Relaxed structures from a DFT study of these cases:
- an O vacancy with added H near the interface of amorphous HfO2 on amorphous In2O3
- an O vacancy near the interface of amorphous HfO2 on amorphous In2O3

They can include metastable forms and reference structures, such as a clean host or a free molecule. Learned potentials proposed many of the starting structures, and made any amorphous part.

A periodic cell (HHf40In52O157, charge +3), relaxed in r2SCAN:
250
Lattice="11 0 0 0 11 0 0 0 26.2338" pbc="T T T"
O 10.893 9.51 0.012
Hf 7.714 8.167 0.229
O 5.837 9.506 0.246
Hf 5.502 5.546 0.271
O 9.521 7.191 0.298
O 10.939 4.59 0.439
O 1.068 0.859 0.546
O 3.813 6.507 0.515
In 9.822 0.242 0.631
O 7.727 0.884 0.733
In 1.75 5.718 0.681
O 2.698 3.709 0.979
O 2.788 9.721 1.116
In 5.717 0.381 1.37
In 0.752 2.904 1.366
In 4.303 8.331 1.405
O 3.775 1.313 1.574
O 6.437 7.253 1.621
O 8.664 9.378 1.673
O 9.905 2.001 1.872
In 10.718 8.379 1.903
In 7.929 2.88 1.998
O 5.54 4.668 2.049
O 1.514 7.333 2.115
In 2.126 0.194 2.444
O 6.09 2.07 2.611
In 4.181 3.119 2.665
O 1.014 4.827 2.882
O 8.189 4.708 3.124
O 0.187 10.245 3.072
O 5.608 10.206 3.215
O 1.361 1.997 3.275
In 7.478 9.235 3.332
In 6.372 6.03 3.414
O 4.269 7.505 3.396
In 10.13 5.38 3.556
O 10.035 7.49 3.737
In 2.352 6.489 3.809
In 10.292 1.452 3.904
O 8.254 1.978 4.035
O 3.491 4.558 4.162
In 6.33 0.99 4.522
O 7.152 7.614 4.482
O 2.68 10.585 4.481
O 4.325 2.042 4.612
In 1.571 3.639 4.631
O 10.419 3.474 4.758
In 4.231 9.085 4.814
In 0.794 9.617 5.023
O 7.877 10.452 4.957
In 8.211 3.696 5.283
O 2.235 8.082 5.308
O 6.338 5.093 5.364
O 1.301 5.609 5.582
In 8.954 7.563 5.611
O 10.726 0.501 5.697
O 9.198 5.533 5.66
In 4.765 3.761 5.789
In 3.201 0.909 6.09
O 6.686 2.489 6.132
O 5.115 10.749 6.123
O 1.835 2.603 6.444
O 10.379 8.911 6.48
O 4.619 7.962 6.599
In 9.013 10.59 6.649
In 10.747 4.913 6.932
In 2.607 6.746 7.006
In 6.012 6.408 7.052
O 7.584 7.941 7.17
O 4.18 5.232 7.291
O 4.227 2.36 7.42
In 0.328 1.6 7.529
O 9.713 3.106 7.501
O 1.908 10.91 7.579
In 6.052 1.427 7.777
In 5.758 9.414 7.769
O 7.446 10.833 8.061
O 1.51 5.008 8.161
O 10.094 6.459 8.252
O 10.165 0.075 8.418
In 2.915 3.587 8.454
In 0.392 9.252 8.533
O 7.276 5.244 8.565
O 1.74 7.678 8.663
O 4.766 0.026 8.956
In 8.305 7.181 9.014
O 5.88 7.774 9.061
In 8.67 3.524 9.307
O 1.485 2.159 9.377
In 2.713 0.366 9.531
O 6.673 2.497 9.491
In 0.611 6.057 9.704
O 9.578 8.828 9.738
In 5.952 4.601 10.04
In 8.701 10.838 9.997
O 4.05 3.889 10.178
O 10.288 4.454 10.187
O 1.387 9.997 10.363
In 5.642 0.973 10.742
O 9.294 1.855 10.652
O 6.748 10.156 10.818
In 0.311 2.848 11.082
In 5.902 8.181 11.053
O 7.846 7.257 11.155
O 3.667 0.983 11.318
O 7.557 4.316 11.406
O 1.586 4.772 11.444
O 5.296 6.14 11.434
O 0.49 7.186 11.481
In 9.606 8.247 11.835
In 3.551 5.081 11.87
In 1.724 8.815 11.959
O 8.996 10.281 12.104
O 6.644 1.347 12.497
In 8.283 2.659 12.451
O 1.078 1.686 12.761
In 7.523 5.887 12.77
O 10.211 3.67 12.9
In 0.17 5.508 12.948
In 3.145 2.072 12.976
O 5.765 8.763 13.053
In 7.081 10.399 13.148
O 4.447 3.675 13.187
O 9.394 6.746 13.378
O 0.129 8.998 13.354
O 3.105 9.146 13.401
H 4.643 6.086 13.742
In 10.156 10.784 13.748
O 3.674 6.325 13.763
O 9.277 1.604 14.035
O 1.576 4.051 14.2
O 7.32 3.49 14.309
O 6.189 5.991 14.374
Hf 0.205 2.646 14.547
O 3.725 0.968 14.617
Hf 4.535 8.213 14.677
O 8.821 9.32 14.677
O 0.709 6.406 14.799
In 2.242 10.45 14.809
Hf 5.464 4.04 14.929
O 6.952 0.305 15.134
O 0.521 0.541 15.152
Hf 10.429 7.953 15.211
Hf 2.384 5.476 15.532
O 6.286 8.425 15.611
Hf 8.047 2.127 15.694
O 9.763 3.539 15.731
O 1.223 8.842 15.716
O 3.614 3.861 15.905
O 3.897 9.711 16.008
O 9.055 6.42 16.145
Hf 4.976 0.589 16.238
O 3.437 7.153 16.197
O 5.961 2.49 16.314
O 1.031 2.439 16.547
Hf 7.088 6.806 16.472
Hf 8.072 9.953 16.525
O 9.225 0.682 16.592
O 5.814 5.192 16.685
O 9.939 9.013 16.945
Hf 9.386 4.704 17.301
Hf 0.18 0.832 17.429
O 1.789 5.047 17.359
Hf 2.341 8.495 17.362
O 8.102 3.149 17.549
O 6.286 10.687 17.488
O 3.666 1.116 17.616
Hf 2.626 3.106 17.678
O 7.556 8.291 17.723
O 1.463 10.346 17.91
Hf 6.335 3.924 18.119
O 0.775 7.432 18.084
O 7.66 5.587 18.288
O 4.461 3.4 18.558
O 10.651 4.46 18.754
O 8.555 10.235 18.817
O 1.531 1.669 18.943
O 10.102 1.563 19.019
Hf 10.139 8.601 18.969
O 3.223 9.025 19.16
Hf 6.592 9.632 19.161
Hf 2.955 0.119 19.413
Hf 1.256 5.814 19.373
O 5.818 7.833 19.463
O 2.168 3.886 19.621
O 3.183 6.274 19.561
O 9.052 7.25 19.885
O 4.989 10.708 19.915
Hf 0.254 2.934 20.14
O 6.149 4.469 20.128
Hf 7.152 6.412 20.266
O 10.574 9.98 20.336
Hf 8.969 0.57 20.416
Hf 4.124 3.642 20.543
O 7.228 1.799 20.554
O 0.484 7.502 20.568
Hf 4.034 7.654 20.565
O 3.682 1.683 20.784
O 7.227 10.238 21.05
O 0.322 4.934 21.148
O 1.993 10.712 21.219
O 9.607 2.475 21.326
O 8.473 5.129 21.278
Hf 5.667 0.763 21.551
O 5.478 6.634 21.565
Hf 7.488 3.478 21.831
Hf 0.895 9.103 21.811
Hf 9.916 6.54 21.857
O 1.121 2.468 21.969
O 3.231 4.72 21.958
O 7.822 7.576 21.997
O 5.405 2.831 22.147
O 2.779 8.035 22.088
O 9.315 0.135 22.372
O 10.027 8.529 22.654
O 4.28 10.914 22.72
Hf 2.514 1.07 22.816
Hf 8.062 9.561 22.898
Hf 1.348 4.45 23.008
O 6.499 4.774 23.19
O 0.661 6.464 23.168
Hf 10.256 1.771 23.282
Hf 6.535 6.792 23.421
O 6.8 0.317 23.491
O 8.249 2.772 23.508
Hf 4.469 4.401 23.608
O 6.176 8.826 23.632
O 0.838 0.56 23.776
O 3.018 2.827 23.794
O 9.214 6.28 23.896
O 1.171 9.01 23.876
O 10.79 3.647 23.993
O 4.624 6.416 24.073
Hf 2.641 7.291 24.081
O 2.529 5.219 24.467
Hf 5.043 10.299 24.538
Hf 10.472 7.873 24.718
O 3.157 0.449 24.849
O 8.585 9.02 24.808
O 3.534 8.921 24.943
O 9.382 1.103 25.008
Hf 7.452 1.764 25.092
In 9.407 4.719 25.294
O 6.938 6.548 25.445
O 4.987 3.888 25.502
O 5.499 1.14 25.555
O 1.246 7.295 25.619
Hf 1.795 10.134 25.562
In 3.556 2.267 25.862
O 7.865 3.573 26.162

A periodic cell (HHf40In52O157, charge +3), relaxed in r2SCAN:
250
Lattice="11 0 0 0 11 0 0 0 26.2338" pbc="T T T"
Hf 7.72 8.14 0.223
Hf 5.559 5.496 0.298
O 9.527 7.179 0.295
O 5.821 9.482 0.256
O 10.956 4.581 0.4
O 1.047 0.858 0.55
O 3.861 6.452 0.493
In 1.78 5.693 0.599
In 9.822 0.238 0.651
O 7.717 0.884 0.746
O 2.697 3.693 0.981
O 2.766 9.713 1.099
In 4.264 8.302 1.35
In 5.706 0.362 1.381
In 0.737 2.913 1.378
O 3.767 1.301 1.578
O 6.47 7.194 1.6
O 8.659 9.375 1.658
O 9.885 2.011 1.896
In 10.734 8.355 1.876
In 7.904 2.883 2.014
O 5.562 4.634 2.082
O 1.531 7.287 2.064
In 2.104 0.19 2.432
O 6.08 2.044 2.63
In 4.177 3.103 2.675
O 0.971 4.795 2.882
O 0.184 10.221 3.039
O 8.177 4.717 3.141
O 5.609 10.216 3.245
O 1.339 1.993 3.282
In 7.495 9.271 3.331
In 6.334 6.062 3.429
O 4.28 7.503 3.361
In 10.115 5.401 3.573
O 10.056 7.513 3.744
In 2.351 6.478 3.774
In 10.275 1.5 3.936
O 8.235 2.009 4.068
O 3.483 4.566 4.148
O 7.157 7.645 4.472
O 2.664 10.603 4.486
In 6.315 1.004 4.563
O 4.316 2.062 4.638
In 1.569 3.641 4.625
O 10.406 3.501 4.838
In 4.221 9.103 4.779
In 0.768 9.611 4.99
O 7.873 10.472 4.974
In 8.151 3.751 5.273
O 2.225 8.088 5.254
O 6.305 5.131 5.381
O 1.3 5.626 5.559
In 8.936 7.597 5.62
O 10.732 0.515 5.699
O 9.167 5.567 5.66
In 4.737 3.784 5.811
In 3.186 0.924 6.11
O 5.089 10.78 6.146
O 6.663 2.522 6.169
O 1.833 2.606 6.426
O 10.365 8.937 6.482
O 4.599 7.993 6.567
In 9.014 10.63 6.661
In 10.745 4.902 6.882
In 2.596 6.775 6.967
In 5.978 6.447 7.087
O 7.548 7.967 7.192
O 4.16 5.267 7.292
In 0.336 1.654 7.546
O 4.204 2.401 7.47
O 9.736 3.152 7.604
O 1.908 10.951 7.634
In 5.709 9.468 7.776
In 6.046 1.504 7.856
O 1.502 5.004 8.134
O 7.43 10.882 8.07
O 10.086 6.409 8.237
O 10.167 0.138 8.416
In 2.952 3.661 8.54
In 0.429 9.329 8.526
O 7.257 5.303 8.612
O 1.728 7.708 8.619
O 4.768 0.09 9.031
In 8.346 7.213 8.988
O 5.73 7.832 9.067
O 1.488 2.224 9.408
In 8.691 3.646 9.379
In 2.718 0.435 9.586
O 6.643 2.569 9.575
In 0.64 6.083 9.657
O 9.588 8.882 9.665
In 8.687 10.919 9.965
In 5.954 4.681 10.119
O 4.023 4.127 10.249
O 10.304 4.569 10.355
O 1.423 10.014 10.383
O 9.288 1.941 10.657
In 5.614 1.047 10.848
O 6.756 10.23 10.866
In 5.923 8.271 11.036
In 0.309 2.856 11.112
O 7.859 7.335 11.09
O 3.621 1.15 11.368
O 7.593 4.414 11.443
O 0.464 7.232 11.403
O 1.646 4.819 11.536
O 5.386 6.231 11.595
In 9.627 8.314 11.759
In 1.798 8.759 11.917
O 9.093 10.34 12.013
In 3.604 5.198 12.09
O 6.71 1.368 12.546
In 8.28 2.743 12.49
O 0.93 1.548 12.758
In 0.034 5.534 12.781
In 7.439 6.036 12.769
O 10.235 3.652 12.952
In 3.021 2.144 13.097
O 5.935 8.743 13.098
O 4.496 3.633 13.204
In 7.226 10.43 13.177
O 9.362 6.854 13.328
O 0.224 9.016 13.341
O 3.224 8.966 13.332
In 10.349 10.892 13.549
O 9.244 1.579 14.036
O 3.659 6.201 14.055
O 1.691 3.802 14.186
O 7.287 3.604 14.328
O 6.302 6.158 14.52
O 3.655 0.888 14.599
Hf 0.16 2.586 14.599
Hf 4.73 8.015 14.573
O 8.854 9.417 14.582
O 0.594 6.253 14.689
In 2.297 10.256 14.788
Hf 5.413 4.199 14.916
O 6.926 0.334 15.141
Hf 10.438 7.952 15.118
O 0.581 0.445 15.168
Hf 2.3 5.384 15.406
Hf 7.986 2.162 15.665
O 9.745 3.55 15.709
O 6.376 8.452 15.729
O 1.355 8.568 15.675
O 3.605 3.857 15.938
O 3.983 9.579 15.909
Hf 4.95 0.54 16.185
O 9.126 6.444 16.157
O 5.916 2.538 16.273
Hf 7.163 6.813 16.518
O 3.555 6.996 16.494
Hf 8.094 9.995 16.46
O 9.201 0.743 16.576
O 0.964 2.406 16.576
O 5.736 5.295 16.769
O 10.035 9.15 16.818
H 4.093 6.455 17.099
Hf 9.409 4.687 17.296
O 1.722 5.03 17.312
Hf 0.154 0.761 17.41
O 8.079 3.161 17.522
Hf 2.253 8.439 17.47
O 6.27 10.646 17.458
O 3.67 1.08 17.591
Hf 2.597 3.106 17.658
O 7.821 8.303 17.772
O 1.508 10.309 17.841
Hf 6.301 3.917 18.084
O 0.651 7.428 18.12
O 7.688 5.566 18.274
O 4.438 3.367 18.557
O 10.631 4.416 18.777
Hf 9.933 8.585 18.838
O 8.526 10.316 18.774
O 1.536 1.635 18.933
O 10.114 1.527 19.026
Hf 6.593 9.632 19.13
O 3.226 9.043 19.181
O 5.837 7.795 19.341
Hf 2.97 0.123 19.394
Hf 1.204 5.785 19.382
O 3.128 6.348 19.421
O 2.165 3.88 19.611
O 9.061 7.18 19.906
O 5.005 10.694 19.909
Hf 0.259 2.889 20.141
O 6.141 4.435 20.104
O 10.526 9.879 20.241
Hf 7.157 6.376 20.251
Hf 8.968 0.559 20.414
Hf 4.125 3.594 20.541
Hf 4.034 7.638 20.514
O 7.228 1.769 20.568
O 0.51 7.392 20.625
O 3.677 1.647 20.786
O 7.237 10.202 21.034
O 0.311 4.871 21.166
O 1.95 10.703 21.196
O 9.605 2.442 21.334
O 8.461 5.091 21.273
O 5.483 6.641 21.501
Hf 5.674 0.729 21.56
Hf 0.864 9.061 21.738
Hf 7.481 3.45 21.835
O 3.234 4.711 21.934
Hf 9.921 6.493 21.852
O 1.121 2.426 21.97
O 7.812 7.546 21.992
O 2.788 8.018 22.036
O 5.401 2.799 22.146
O 9.347 0.087 22.361
O 10.023 8.489 22.632
O 4.271 10.882 22.715
Hf 2.501 1.03 22.81
Hf 8.07 9.525 22.882
Hf 1.35 4.408 23.01
O 6.474 4.767 23.164
O 0.667 6.421 23.184
Hf 10.251 1.737 23.291
Hf 6.503 6.786 23.399
O 6.8 0.305 23.48
O 8.245 2.769 23.522
Hf 4.457 4.386 23.605
O 6.171 8.818 23.619
O 0.838 0.553 23.816
O 3.005 2.809 23.779
O 1.166 9 23.82
O 9.228 6.251 23.897
O 10.792 3.61 23.99
O 4.586 6.417 23.982
Hf 2.63 7.282 24.023
O 2.527 5.202 24.475
Hf 5.035 10.28 24.536
Hf 10.475 7.849 24.696
O 3.157 0.431 24.848
O 8.584 8.986 24.79
O 3.524 8.9 24.926
O 9.365 1.081 25.016
Hf 7.44 1.749 25.1
In 9.404 4.683 25.277
O 6.92 6.541 25.413
O 4.988 3.87 25.495
Hf 1.773 10.112 25.531
O 5.494 1.116 25.558
O 1.265 7.321 25.599
In 3.543 2.249 25.86
O 7.838 3.58 26.173
O 10.882 9.503 26.226

A periodic cell (HHf40In52O157, charge +3), relaxed in r2SCAN:
250
Lattice="11 0 0 0 11 0 0 0 26.2338" pbc="T T T"
O 10.89 9.512 -0.003
Hf 7.725 8.156 0.218
Hf 5.545 5.511 0.283
O 9.53 7.195 0.296
O 5.829 9.497 0.255
O 10.953 4.59 0.412
O 1.06 0.864 0.55
O 3.852 6.47 0.505
In 9.829 0.247 0.637
In 1.777 5.705 0.599
O 7.723 0.89 0.739
O 2.7 3.702 0.984
O 2.775 9.713 1.106
In 5.712 0.373 1.374
In 0.745 2.917 1.376
In 4.285 8.314 1.362
O 3.77 1.306 1.579
O 6.463 7.225 1.609
O 8.662 9.382 1.667
O 9.896 2.013 1.885
In 10.728 8.367 1.88
In 7.914 2.88 1.998
O 5.556 4.649 2.069
O 1.516 7.293 2.073
In 2.111 0.193 2.433
O 6.082 2.059 2.621
In 4.176 3.113 2.67
O 0.982 4.803 2.89
O 8.182 4.714 3.134
O 0.186 10.231 3.056
O 5.609 10.219 3.243
O 1.345 1.994 3.284
In 7.487 9.258 3.332
In 6.35 6.056 3.414
O 4.275 7.51 3.374
In 10.119 5.402 3.564
O 10.047 7.513 3.746
In 2.349 6.483 3.778
In 10.282 1.481 3.92
O 8.242 1.99 4.047
O 3.48 4.569 4.158
In 6.317 1.003 4.54
O 7.148 7.635 4.483
O 2.668 10.599 4.492
O 4.314 2.06 4.632
In 1.563 3.642 4.63
O 10.402 3.493 4.815
In 4.223 9.101 4.791
In 0.775 9.614 5.005
O 7.863 10.461 4.98
In 8.174 3.732 5.259
O 2.23 8.085 5.272
O 6.309 5.119 5.363
O 1.294 5.624 5.573
In 8.941 7.593 5.62
O 10.718 0.511 5.701
O 9.168 5.562 5.659
In 4.736 3.785 5.804
In 3.184 0.926 6.107
O 6.669 2.519 6.141
O 5.096 10.785 6.154
O 1.827 2.607 6.434
O 10.366 8.934 6.492
O 4.606 7.994 6.593
In 9.002 10.62 6.665
In 10.735 4.919 6.899
In 6.004 6.445 7.035
In 2.596 6.765 6.981
O 7.553 7.976 7.185
O 4.178 5.269 7.312
In 0.32 1.641 7.532
O 4.205 2.405 7.453
O 9.721 3.146 7.567
O 1.888 10.939 7.619
In 6.042 1.482 7.803
In 5.714 9.457 7.785
O 1.504 5.006 8.146
O 7.422 10.87 8.086
O 10.061 6.438 8.251
O 10.151 0.129 8.427
In 2.937 3.638 8.533
In 0.396 9.305 8.534
O 7.263 5.315 8.577
O 1.716 7.7 8.627
O 4.73 0.09 8.997
In 8.305 7.238 9.018
O 5.824 7.857 9.116
In 8.669 3.619 9.341
O 1.469 2.209 9.397
O 6.64 2.576 9.51
In 2.676 0.409 9.576
In 0.615 6.078 9.663
O 9.559 8.892 9.717
In 8.666 10.909 9.988
In 5.952 4.711 10.061
O 4.065 3.995 10.257
O 10.299 4.519 10.29
O 1.406 9.981 10.386
O 9.242 1.926 10.661
In 5.554 1.08 10.754
O 6.695 10.29 10.899
In 0.277 2.84 11.098
O 7.84 7.338 11.146
In 5.902 8.272 11.102
O 3.573 1.115 11.369
O 7.57 4.416 11.418
O 0.435 7.207 11.412
O 1.66 4.805 11.514
O 5.35 6.196 11.559
In 9.601 8.321 11.821
In 1.772 8.734 11.928
In 3.626 5.094 12.047
O 8.983 10.35 12.078
O 6.53 1.54 12.52
In 8.278 2.764 12.473
O 0.843 1.515 12.724
In 0.091 5.541 12.827
In 7.487 5.998 12.8
H 5.396 2.703 12.877
O 10.234 3.679 12.936
In 2.897 2.066 13.103
O 4.665 3.35 13.148
O 5.864 8.787 13.126
In 7.082 10.517 13.143
O 0.178 9.025 13.308
O 9.391 6.82 13.364
O 3.159 8.78 13.404
In 10.269 10.873 13.612
O 9.199 1.61 14.017
O 1.738 3.732 14.134
O 3.916 5.802 14.052
O 7.24 3.656 14.305
O 3.669 0.835 14.554
Hf 0.145 2.599 14.599
O 6.381 6.23 14.552
O 0.697 6.282 14.695
Hf 4.7 7.936 14.68
O 8.878 9.369 14.652
In 2.29 10.248 14.765
Hf 5.39 4.319 14.973
O 6.92 0.35 15.105
O 0.576 0.487 15.14
Hf 10.433 7.96 15.173
Hf 2.374 5.414 15.481
Hf 7.969 2.204 15.662
O 9.726 3.588 15.686
O 1.244 8.703 15.678
O 6.305 8.466 15.786
O 3.616 3.802 15.933
O 3.936 9.61 15.977
Hf 4.95 0.553 16.192
O 9.159 6.472 16.199
O 3.405 7.07 16.191
O 5.929 2.546 16.284
Hf 7.175 6.842 16.549
Hf 8.112 10.023 16.486
O 9.194 0.778 16.551
O 0.945 2.415 16.58
O 5.783 5.287 16.764
O 10.046 9.213 16.892
Hf 9.414 4.699 17.309
O 1.762 5.005 17.341
Hf 0.159 0.742 17.41
Hf 2.356 8.434 17.356
O 8.093 3.169 17.53
O 6.285 10.687 17.456
O 3.676 1.101 17.589
Hf 2.604 3.072 17.671
O 7.82 8.332 17.769
O 1.547 10.322 17.832
Hf 6.312 3.917 18.101
O 0.725 7.423 18.074
O 7.7 5.576 18.287
O 4.446 3.382 18.556
O 10.647 4.427 18.774
O 8.533 10.334 18.788
O 1.534 1.62 18.931
Hf 10.03 8.583 18.875
O 10.117 1.536 19.017
O 3.236 9.002 19.14
Hf 6.607 9.643 19.129
Hf 2.96 0.092 19.376
Hf 1.242 5.795 19.361
O 5.86 7.806 19.359
O 3.172 6.27 19.513
O 2.164 3.857 19.619
O 9.061 7.207 19.908
O 4.996 10.683 19.9
Hf 0.264 2.898 20.133
O 6.15 4.447 20.114
Hf 7.165 6.392 20.26
O 10.555 9.916 20.256
Hf 8.969 0.575 20.41
Hf 4.119 3.615 20.535
Hf 4.048 7.642 20.51
O 7.226 1.783 20.561
O 0.497 7.438 20.572
O 3.691 1.656 20.772
O 7.228 10.214 21.037
O 0.325 4.897 21.156
O 1.977 10.7 21.193
O 9.608 2.459 21.327
O 8.472 5.104 21.281
Hf 5.661 0.743 21.539
O 5.493 6.65 21.52
Hf 0.884 9.07 21.746
Hf 7.482 3.462 21.831
Hf 9.929 6.51 21.841
O 1.122 2.437 21.968
O 3.234 4.71 21.951
O 7.822 7.558 22.001
O 2.795 8.025 22.035
O 5.401 2.813 22.147
O 9.342 0.104 22.36
O 10.032 8.505 22.63
O 4.279 10.895 22.714
Hf 2.508 1.043 22.805
Hf 8.071 9.541 22.88
Hf 1.353 4.426 23.001
O 6.484 4.772 23.175
O 0.683 6.448 23.161
Hf 10.258 1.75 23.28
Hf 6.512 6.793 23.404
O 6.804 0.312 23.485
O 8.251 2.775 23.516
Hf 4.465 4.385 23.603
O 6.179 8.823 23.63
O 0.843 0.559 23.801
O 3.01 2.812 23.786
O 1.177 9.01 23.825
O 9.245 6.264 23.898
O 10.798 3.623 23.988
O 4.598 6.415 24.008
Hf 2.639 7.288 24.024
O 2.522 5.211 24.478
Hf 5.043 10.293 24.532
Hf 10.479 7.864 24.692
O 3.161 0.434 24.847
O 8.593 9.004 24.792
O 3.533 8.906 24.927
O 9.374 1.093 25.009
Hf 7.447 1.752 25.087
In 9.41 4.69 25.274
O 6.93 6.549 25.424
O 4.984 3.877 25.5
Hf 1.787 10.113 25.534
O 5.497 1.129 25.557
O 1.266 7.327 25.596
In 3.543 2.254 25.859
O 7.847 3.583 26.165

A periodic cell (HHf40In52O157, charge +3), relaxed in r2SCAN:
250
Lattice="11 0 0 0 11 0 0 0 26.2338" pbc="T T T"
O 10.873 9.502 0.002
Hf 7.712 8.146 0.218
Hf 5.587 5.481 0.319
O 9.517 7.159 0.266
O 5.82 9.472 0.252
O 10.966 4.594 0.439
O 3.889 6.445 0.503
In 9.818 0.241 0.633
O 1.055 0.846 0.559
In 1.801 5.702 0.584
O 7.716 0.889 0.741
O 2.708 3.694 0.99
O 2.777 9.697 1.101
In 5.713 0.35 1.382
In 0.756 2.911 1.393
In 4.279 8.292 1.371
O 3.773 1.29 1.585
O 6.506 7.178 1.618
O 8.671 9.364 1.652
O 9.902 2.002 1.88
In 10.742 8.345 1.881
In 7.919 2.866 2.022
O 5.571 4.619 2.1
O 1.541 7.278 2.071
In 2.12 0.171 2.437
O 6.089 2.032 2.628
In 4.183 3.087 2.689
O 1.016 4.79 2.908
O 0.203 10.201 3.066
O 8.198 4.689 3.153
O 5.632 10.182 3.226
O 1.365 1.974 3.286
In 7.508 9.219 3.324
In 6.381 6.018 3.443
O 4.292 7.48 3.369
In 10.141 5.361 3.572
O 10.04 7.471 3.718
In 2.365 6.453 3.784
In 10.297 1.444 3.911
O 8.259 1.961 4.05
O 3.501 4.54 4.18
In 6.344 0.965 4.535
O 7.158 7.613 4.491
O 2.704 10.564 4.474
O 4.34 2.03 4.634
In 1.576 3.618 4.652
O 10.42 3.454 4.781
In 4.258 9.059 4.801
In 0.822 9.599 5.019
O 7.907 10.429 4.956
In 8.227 3.686 5.302
O 2.263 8.052 5.28
O 6.349 5.083 5.392
O 1.315 5.596 5.596
In 8.964 7.557 5.607
O 10.75 0.486 5.692
O 9.217 5.528 5.681
In 4.772 3.747 5.814
In 3.219 0.89 6.088
O 6.697 2.479 6.141
O 5.14 10.729 6.121
O 1.856 2.576 6.444
O 10.399 8.894 6.471
O 4.641 7.939 6.599
In 9.04 10.584 6.645
In 10.771 4.916 6.956
In 2.635 6.727 6.995
In 6.032 6.386 7.086
O 7.602 7.924 7.182
O 4.206 5.211 7.333
In 0.351 1.599 7.531
O 4.235 2.346 7.452
O 9.735 3.108 7.518
O 1.921 10.879 7.556
In 6.07 1.414 7.78
In 5.791 9.384 7.771
O 7.471 10.822 8.061
O 1.549 4.986 8.175
O 10.133 6.462 8.279
O 10.193 0.071 8.408
In 2.969 3.59 8.532
In 0.398 9.224 8.516
O 7.285 5.228 8.597
O 1.776 7.676 8.646
O 4.793 10.993 8.933
In 8.331 7.168 9.026
O 5.905 7.748 9.087
In 8.69 3.549 9.316
O 1.533 2.137 9.393
In 2.733 0.316 9.487
O 6.676 2.477 9.507
In 0.679 6.061 9.716
O 9.589 8.835 9.723
In 8.724 10.84 9.981
In 5.95 4.584 10.081
O 10.354 4.457 10.177
O 4.051 3.884 10.296
O 1.382 9.987 10.345
O 9.318 1.861 10.629
In 5.674 0.912 10.72
O 6.777 10.109 10.82
In 0.331 2.858 11.077
In 5.954 8.139 11.093
O 7.913 7.24 11.172
O 3.699 0.786 11.311
O 7.628 4.321 11.361
O 1.672 4.826 11.509
O 5.363 6.12 11.514
O 0.511 7.209 11.468
In 9.651 8.28 11.822
In 1.753 8.827 11.943
In 3.626 5.127 12.074
O 9.015 10.304 12.089
In 8.285 2.642 12.404
O 6.658 1.319 12.476
O 1.079 1.72 12.736
In 3.161 1.996 12.839
In 7.691 5.851 12.784
O 10.215 3.705 12.892
In 0.222 5.527 12.955
O 5.797 8.742 13.099
O 4.471 3.544 13.198
In 7.098 10.382 13.163
O 0.151 9.047 13.346
O 9.494 6.799 13.4
O 3.106 8.986 13.433
In 10.152 10.821 13.736
O 9.243 1.639 14.014
O 3.914 6.024 14.114
O 7.29 3.603 14.204
O 1.551 4.073 14.267
O 6.567 6.125 14.492
Hf 0.176 2.667 14.552
O 3.573 1.097 14.66
Hf 4.577 8.062 14.678
O 8.776 9.36 14.665
Hf 5.486 4.321 14.792
O 0.752 6.471 14.799
In 2.252 10.421 14.788
O 6.894 0.362 15.128
O 0.516 0.56 15.126
Hf 10.431 8.005 15.207
H 3.285 2.99 15.286
Hf 2.375 5.557 15.532
Hf 7.968 2.219 15.633
O 9.721 3.603 15.693
O 1.205 8.87 15.71
O 6.226 8.456 15.757
O 3.555 3.723 15.867
O 3.93 9.761 15.926
Hf 4.935 0.619 16.215
O 5.905 2.618 16.208
O 9.152 6.502 16.218
O 3.36 7.227 16.272
Hf 7.126 6.847 16.475
Hf 8.047 10.054 16.514
O 9.155 0.796 16.554
O 0.956 2.441 16.576
O 5.668 5.323 16.656
O 10.003 9.269 16.899
Hf 9.372 4.725 17.294
Hf 0.104 0.803 17.414
O 1.848 5.042 17.39
Hf 2.255 8.52 17.391
O 8.027 3.212 17.494
O 6.24 10.725 17.486
O 3.663 1.163 17.641
O 7.761 8.352 17.739
Hf 2.515 3.079 17.788
O 1.506 10.415 17.866
Hf 6.233 3.987 18.018
O 0.67 7.454 18.069
O 7.606 5.615 18.229
O 4.375 3.483 18.535
O 10.639 4.46 18.741
O 8.49 10.348 18.793
Hf 9.958 8.613 18.869
O 10.061 1.581 19.022
O 1.475 1.671 18.97
Hf 6.564 9.657 19.146
O 3.173 9.045 19.166
Hf 2.93 0.131 19.409
Hf 1.211 5.833 19.385
O 5.817 7.829 19.36
O 3.135 6.291 19.566
O 2.114 3.889 19.682
O 9.016 7.21 19.884
O 4.956 10.681 19.934
O 6.125 4.457 20.076
Hf 0.198 2.945 20.168
Hf 7.121 6.397 20.239
O 10.511 9.934 20.253
Hf 8.931 0.593 20.42
Hf 4.111 3.664 20.546
Hf 4.019 7.681 20.52
O 7.195 1.791 20.579
O 0.458 7.456 20.578
O 3.676 1.698 20.756
O 7.205 10.229 21.042
O 0.267 4.92 21.166
O 1.931 10.743 21.208
O 9.56 2.486 21.344
O 8.432 5.12 21.263
O 5.462 6.657 21.502
Hf 5.634 0.764 21.557
Hf 0.848 9.096 21.746
Hf 7.452 3.479 21.836
Hf 9.883 6.53 21.844
O 1.077 2.464 21.987
O 3.201 4.716 21.971
O 7.793 7.57 21.994
O 2.758 8.065 22.032
O 5.371 2.841 22.149
O 9.319 0.125 22.365
O 10.003 8.523 22.626
O 4.242 10.925 22.724
Hf 2.468 1.068 22.831
Hf 8.046 9.556 22.886
Hf 1.318 4.445 23.023
O 6.453 4.792 23.171
O 0.663 6.468 23.163
Hf 10.222 1.778 23.299
Hf 6.472 6.81 23.392
O 6.775 0.329 23.486
O 8.211 2.784 23.521
Hf 4.436 4.402 23.621
O 6.151 8.843 23.613
O 0.809 0.588 23.823
O 2.984 2.827 23.806
O 1.147 9.034 23.823
O 9.23 6.272 23.888
O 10.76 3.652 24.009
O 4.553 6.439 23.962
Hf 2.612 7.308 24.013
O 2.494 5.225 24.499
Hf 5.019 10.301 24.534
Hf 10.465 7.875 24.687
O 8.575 9.009 24.791
O 3.137 0.442 24.858
O 3.514 8.916 24.914
O 9.346 1.11 25.018
Hf 7.422 1.778 25.105
In 9.404 4.751 25.331
O 6.9 6.558 25.405
O 4.988 3.876 25.501
Hf 1.772 10.112 25.55
O 5.483 1.124 25.57
O 1.259 7.346 25.599
In 3.543 2.251 25.874
O 7.828 3.614 26.189
